DFT results

K₂ScSb₃Se₄ (space group R3̄m, no. 166) | r²SCAN+rVV10 | energy of formation -1.00 eV/atom
La₃B₃N (space group R3m, no. 160) | r²SCAN | energy of formation -0.72 eV/atom
VCoB3 (space group Cmcm) | PBEsol | energy of formation -0.69 eV/atom
Rb₄AsCl₃ (space group P2₁, no. 4) | r²SCAN+rVV10 | energy of formation -1.83 eV/atom
CuNbF₈ (space group P2₁/c, no. 14) | r²SCAN+rVV10 | energy of formation -2.67 eV/atom
YBi₂I₃ (space group P31m, no. 157) | r²SCAN+rVV10 | energy of formation -0.93 eV/atom
NiIrGe₂ (space group P2₁/m, no. 11) | r²SCAN | energy of formation -0.32 eV/atom
ZnIn₁₀Al₈SiP₂₀ (space group P1, no. 1) | r²SCAN+rVV10 | energy of formation -0.50 eV/atom
KZr₂NiIr₃PdAl₂SbAs (space group R3m, no. 160) | r²SCAN | energy of formation -0.85 eV/atom
PdPtS₂ (space group P4₂/m, no. 84) | r²SCAN+rVV10 | energy of formation -0.49 eV/atom
Cu7Ga8Se16 (space group P-4) | r²SCAN+rVV10 | energy of formation -0.57 eV/atom
Au3In (space group P63/mmc) | r²SCAN+rVV10 | energy of formation -0.14 eV/atom